First-principles data

formula, symmetry, case, theory, remark, result
"methylated a-SiO2 representing SiOCH, with surface densities of 2.8 nm⁻² for Si-CH3 and 1.4 nm⁻² for OH", -, "GeH4 adsorbed, 1.45 nm² cell", transition-state theory on optB88-vdW//r2SCAN+rVV10, not checked against measurements; one patch of a glass that a learned potential made; the slab may have a lower form, Arrhenius activation energy of molecular desorption (250 °C) 0.31 eV; log10 of the rate constant of molecular desorption in s⁻¹ (150 °C) 10.2; log10 of the rate constant of molecular desorption in s⁻¹ (250 °C) 10.9; log10 of the rate constant of molecular desorption in s⁻¹ (350 °C) 11.4; log10 of the rate constant of molecular desorption in s⁻¹ (450 °C) 11.7
the gas-phase ion-pair formation e⁻ + Ti(O)H → TiH⁺ + O⁻ + e⁻, -, -, r2SCAN-D4//ωB97X-D3(BJ), not checked against measurements, thermochemical threshold energy at 0 K 12.40 eV
OH-terminated amorphous Al2O3 (7.2 OH nm⁻²), -, "reaction O-H* + MoO2Cl2 → O-MoO2Cl* + HCl at a full inhibitor layer of butylamine (bound by BuNH2 + OH* → C4H10N* + H2O; 3.6 per nm²), less one molecule per cell,, 1.11 nm² cell, gas at 10 Pa", transition-state theory on optB88-vdW//r2SCAN+rVV10, not checked against measurements; one patch of a glass that a learned potential made; the separated products may be too high; the slab has a lower form; with estimated vibrations, Arrhenius activation energy of desorption of the gaseous product (400 °C) 0.66 eV; log10 of the rate constant of desorption of the gaseous product in s⁻¹ (400 °C) 10.8
Mo(CH2CHCH2)* on Mo(111), -, -, rev-vdW-DF2, this method missed its lab check, "formation energy (against Mo(s), CH4(g) and H2(g)) 1.51 eV"
bare Co(0001) slab, -, "reaction C2H3O2* → CH3* + CO2 at a full inhibitor layer of acetic acid (bound by AcOH → C2H3O2* + ½ H2; 6.8 per nm²), 1.47 nm² cell", transition-state theory on optB88-vdW//r2SCAN+rVV10, r2SCAN+rVV10 missed its lab check on layers' densities and losses; faster ways of decomposing weren't searched; other bonds change too; with estimated vibrations, "log10 of the net rate per site in s⁻¹, ignoring competing reactions (150 °C) -13.8; log10 of the net rate per site in s⁻¹, ignoring competing reactions (250 °C) -8.6; log10 of the net rate per site in s⁻¹, ignoring competing reactions (350 °C) -5.1; log10 of the net rate per site in s⁻¹, ignoring competing reactions (450 °C) -2.6"
gas-phase dissociative electron attachment e⁻ + BMe2(PH3) → BMe(PH3)⁻ + CH3, -, -, r2SCAN-D4//ωB97X-D3(BJ), not checked against measurements, thermochemical threshold energy at 0 K 3.41 eV
the reaction N2* → 2 N* on Ir(211) precovered with 11.0 F per nm², -, 1.09 nm² cell, harmonic transition-state theory on rev-vdW-DF2, "this method missed its lab check on clean surfaces' barriers; the layer rearranges into a higher form than its reference, and a lower one may exist; the barrier may be too high, as the path starts above the reactants' lowest state", "log10 of the forward rate constant in s⁻¹ (200 °C) -9.7; log10 of the forward rate constant in s⁻¹ (300 °C) -6.0; log10 of the forward rate constant in s⁻¹ (400 °C) -3.3; log10 of the backward rate constant in s⁻¹ (300 °C, per site at unit coverages) 9.5"
ScBr3 + AlCl3 → ScBr2Cl + AlBrCl2 (gas-phase ligand exchange), -, -, r2SCAN-D4//ωB97X-D3(BJ), not checked against measurements, reaction enthalpy at 298 K 2.7 kJ/mol
reaction NiCp(NO)* + H* → Ni(NO)* + CpH* on Si-terminated NiSi2(111), -, -, RPBE//rev-vdW-DF2, a much lower path may exist, activation barrier from the separately adsorbed reactants 1.39 eV
amorphous HfO2 on amorphous In3GaZn2O8, -, Hf atom (bonded to 6 O at 1.99 to 2.25 Å; 2.4 Å from the defect's centre; 0.5 Å into the amorphous HfO2 from the interface) at an O vacancy (charge 0; 1.6 Å into the amorphous In3GaZn2O8 from the interface) in a stack, HSE06 ΔSCF, atoms' shifts narrowly missed their lab check; one small model of the interface; the frozen core made Hf's shifts 21% too large in test molecules, core-level Hf 4f binding-energy shift (relative to the same atom without the defect) -0.27 eV
reaction Rh(acac)(cod)* + H* → Rh(cod)* + Hacac* on Rh(111), -, "Hacac: acetylacetone (enol), acac: acetylacetonate, cod: 1,5-cyclooctadiene", r2SCAN+rVV10//rev-vdW-DF2, "the same calculation in rev-vdW-DF2 missed its lab check; the path may rise further; a lower path, on which other bonds change too, may exist; only an estimate, as no saddle converged; the slab's lower magnetic state isn't used", activation barrier from the separately adsorbed reactants 1.81 eV
monoclinic HfO2, P21/c, "Si on Hf's site next to interstitial O, charge +1, spin 1/2, about C1 symmetry, nucleus: O with 1 O at 1.32 Å, 1 Si at 1.83 Å and 1 Hf at 2.68 Å, part of the defect and with the most spin", DD-PBE0 on HSE06 geometries, "the sign means little, as η is near 1", quadrupole coupling eQVzz/h of ¹⁷O 12.1 MHz
β-Si3N4, P6_3/m, "V_N-Al_Si complex, charge -1, spin 1/2, on the N site with 3 Si at a mean 1.73 Å, about Cs symmetry, nucleus: N with 3 Si at 1.72 to 1.76 Å, 1.76 Å from the atom with the most spin, mean of 2 alike", HSE, -, net p spin on the atom (in its PAW sphere) 0.025 electrons
H atom elimination from AlHI2 upon gas-phase electron capture to leave the AlI2⁻ anion, -, -, r2SCAN-D4//ωB97X-D3(BJ), not checked against measurements, thermochemical threshold energy at 0 K 0.80 eV
Σ37 (743)[-111] symmetric tilt grain boundary in fcc Al, -, -, GGA-PBEsol, the same calculation in r2SCAN missed its lab check, grain boundary energy 0.545 J/m²
a free-standing (010) film of 12 cation layers cut from polar orthorhombic (Pca21) Hf0.5Zr0.5O2, -, "polar axis c, Hf and Zr in alternate planes, bare", PBEsol on r2SCAN+rVV10 geometries, not checked against measurements, surface energy (mean of both faces) 1.80 J/m2; energy relative to the bulk monoclinic (P21/c) phase 304.4 meV per cation; energy of the crystal that it was cut from relative to the bulk monoclinic (P21/c) phase 55.2 meV per cation; magnitude of the difference between its faces' vacuum levels 0.00 eV
potassium–hafnium neutral-atom pair in isolation, -, "lowest electronic state found, classical scattering by the repulsive part of the potential, by centre-of-mass energy", scalar-relativistic LDA, not checked against measurements, momentum-transfer cross section (at 100 eV) 4.27 Å²; momentum-transfer cross section (at 300 eV) 2.60 Å²; momentum-transfer cross section (at 1000 eV) 1.40 Å²; momentum-transfer cross section (at 3000 eV) 0.728 Å²
gas-phase reaction Fe(mmp)2 → Fe(mmp) + mmp, -, mmp: 1-methoxy-2-methyl-2-propoxo, PBE0-D3(BJ), not checked against measurements, bond dissociation enthalpy at 298 K 423.3 kJ/mol; reaction entropy at 298 K and 1 bar 208 J/(mol K)
one Hf atom on unsupported monolayer h-BN with a di-vacancy defect, -, -, rev-vdW-DF2 on r2SCAN+rVV10 geometries, the same calculation in r2SCAN+rVV10 missed its lab check, "binding energy (at its deepest site, against the free atom, positive if bound) 9.23 eV; energy relative to the free atom (at the transition state for passing through) -8.08 eV; energy relative to an adatom on the pristine sheet (at its deepest site) -8.46 eV; energy relative to an adatom on the pristine sheet (at the transition state for passing through) -7.31 eV"
polar orthorhombic (Pca21) HfO2 with Te on 6.25% of the cation sites, -, "stress-free, one quasi-random Hf30Te2O64 cell, single domain, axis 1 the long one and 3 along the polarization as counted from fluorite", r2SCAN+rVV10, not checked against measurements, piezoelectric constant e33 -1.04 C/m²; piezoelectric constant e31 -1.59 C/m²; piezoelectric constant e32 -1.23 C/m²; piezoelectric constant e15 -0.26 C/m²; piezoelectric constant e24 0.62 C/m²
AbA-CaC-AbA polytype of 3-layer MoSe2, -, "sites lettered from the bottom, anions in capitals", optB86b-vdW, not checked against measurements, mean electrostatic potential at layer 2's atoms minus layer 1's (from the bottom) 57.7 mV; mean electrostatic potential at layer 3's atoms minus layer 2's (from the bottom) -57.7 mV
an O vacancy near the interface of amorphous Al2O3 on bixbyite In2O3(001), -, "7.3 Å into the bixbyite In2O3 from interface 1, at a site bonded to 4 In", HSE, one site in one model; one charge is only metastable; not converged with the cell's size; this method missed its lab check; includes rebonding, vertical level above valence band of bixbyite In2O3 (charge +2 to +1) 3.05 eV; relaxation energy after the vertical transition (charge +2 to +1) 0.40 eV; vertical level above valence band of bixbyite In2O3 (charge +1 to +2) 1.92 eV; relaxation energy after the vertical transition (charge +1 to +2) 0.74 eV; mass-weighted displacement ΔQ between the charge states (+2/+1) 6.9 amu^½ Å
fluorine–cobalt neutral-atom pair in isolation, -, "lowest electronic state found, spin-unrestricted", scalar-relativistic r2SCAN, -, net number of unpaired spins (0.4 Å apart) 2; net number of unpaired spins (0.45 Å apart) 2; net number of unpaired spins (0.5 Å apart) 2; net number of unpaired spins (0.6 Å apart) 2; net number of unpaired spins (0.7 Å apart) 2; net number of unpaired spins (0.8 Å apart) 2
Ru(0001) bearing 1.0 terrace Cl per nm², -, "etch step *Ru + *Cl → RuCl(g) (the Ru is an adatom, and takes Cl from the terrace), 1.01 nm² cell", rev-vdW-DF2//r2SCAN+rVV10, not checked against measurements; a structure isn't fully relaxed; its electronic state is in doubt, reverse barrier (from the adsorbed products) 0.10 eV
reaction Ti(N(CH3)2)2Cl2* + SiI3* → Ti(N(CH3)2)2Cl* + SiClI3* on Si-terminated C54-TiSi2(111), -, -, harmonic transition-state theory on rev-vdW-DF2, "this method missed its lab check on barriers; a lower path, on which other bonds change too, may exist; further bonds break past the saddle", "log10 of the forward rate constant in s⁻¹ (200 °C, per site at unit coverages) -4.7; log10 of the forward rate constant in s⁻¹ (300 °C, per site at unit coverages) -1.6; log10 of the forward rate constant in s⁻¹ (400 °C, per site at unit coverages) 0.6; log10 of the backward rate constant in s⁻¹ (300 °C, per site at unit coverages) 10.2"
"one He atom on free-standing monolayer 1H-WS2 with two S vacancies, one in each face and as close as they can be", -, -, r2SCAN+rVV10, r2SCAN+rVV10 missed its lab check on the few such cases measured; bonds of the sheet break open, energy relative to the free gas (at the transition state for passing through) 4.72 eV; barrier to pass through the sheet from its physisorption well 4.74 eV
amorphous Ga-Zn mixed oxide with a molar Ga-to-Zn ratio of 2:1, -, "Zn atom (bonded to 4 O at 1.90 to 2.07 Å), defect-free, quenched sample 2", r²SCAN, such values missed their lab check; a learned potential made the glass, quadrupole coupling C_Q of ⁶⁷Zn -17.3 MHz; field-gradient asymmetry η 0.58
dissociative ionization of gaseous CH2SH into HSCH + H⁺ + 2 e⁻ by electron impact, -, parent molecule: sulfanylmethyl radical, ωB97M-V//ωB97X-D3(BJ), not checked against measurements, thermochemical threshold energy at 0 K 17.16 eV
amorphous Zr61Ni39 with one Ni atom replaced by Sb, -, mean over sites, r²SCAN, a learned potential made the glass, Bader charge of Sb -1.24 e; Bader volume of Sb 25.9 Å³; magnetic moment of Sb 0.0 μB; distance from Sb to its nearest atom 2.56 Å
amorphous In-Ga-Zn oxide (In:Ga:Zn = 2:1:1), -, "Zn atom (neighbours O at 1.92, 1.93, 2.01 and 2.02 Å; nearest metal Zn at 2.83 Å; 2.23 Å from the defect) at interstitial H (charge +1; as a hydroxyl; nearest metals Zn at 2.2 Å, Ga at 2.4 Å, Zn at 2.4 Å, In at 2.6 Å and In at 2.8 Å)", HSE06 on r2SCAN geometries, such values missed their lab check; a learned potential made the glass, quadrupole coupling C_Q of ⁶⁷Zn 15.8 MHz; field-gradient asymmetry η 0.59
the gas-phase dissociative electron attachment e⁻ + RuO2H → RuO2⁻ + H, -, -, B2GP-PLYP-D3(BJ)//ωB97X-D3(BJ), not checked against measurements, thermochemical threshold energy at 0 K 0.52 eV
amorphous Ga-Zn mixed oxide with a molar Ga-to-Zn ratio of 1:5, -, "O atom (neighbours Ga at 1.84 Å (which has 3 O), Zn at 1.89 Å (4 O), Zn at 2.01 Å (4 O), Zn at 2.41 Å (4 O); 2.44 Å from the defect) at an O vacancy (charge +1; the missing O was bonded to 1 Ga and 3 Zn; nearest metals Ga at 1.7 Å, Zn at 1.9 Å, Zn at 2.2 Å, Zn at 2.7 Å and Zn at 3.3 Å)", r²SCAN, not checked against measurements; a learned potential made the glass; the structure isn't a minimum in HSE06; this form is never the stable one in HSE06, isotropic ¹⁷O hyperfine coupling -25.6 MHz; principal ¹⁷O hyperfine value (smallest in size) -13.1 MHz; principal ¹⁷O hyperfine value (middle in size) -13.3 MHz; principal ¹⁷O hyperfine value (largest in size) -50.4 MHz